Computed values

Compound  System  Theory  Remark  end-of-run kinetic energy of the non-escaping atoms at t = 544 fs [eV]  Potential-energy increase ΔEp in the final frame, at 544 fs [eV]  Energy transferred to the surrounding solid, modelled by damping, over the full 544 fs trajectory [eV]
GaN(0001) with three Cl for every four top Ga atoms  one impact of a neutral 35 eV Ar atom, 0° incidence, aimed 0.1 Å from the midpoint of the widest opening between the uppermost atoms, line of flight 0.89 Å from a Ga atom lying 0.1 Å beneath the top and 0.96 Å from a N atom lying 0.7 Å beneath the top, T_slab = 0 K  r²SCAN molecular dynamics  one trajectory, not a mean  7.50  12.43  13.09